Calculated properties

Within r2SCAN+rVV10//rev-vdW-DF2, SiH2I(a) → SiH2(a) + I(a) on the Cu(111) facet (remark: not checked against measurements) is found to have an energy change of the surface reaction, each species adsorbed on its own of -0.36 eV.
Within r2SCAN on r2SCAN+rVV10 geometries, a surface Ir atom (bonded to 9 Ir, and to O of the adsorbate; 1.2 Å below the adsorbate-free surface's top heavy atom) beside intact adsorbed SiMe3(OMe) on Ir(111), with a quarter layer of O in fcc hollows (2×2) (coverage 0.98 per nm²) (remark: a bond of the surface opens) is found to have a net Bader charge of the iridium atom in the ground state of 0.11 e and a Q_Bader of Ir (final state, incl. core-hole charge) of -0.06 e.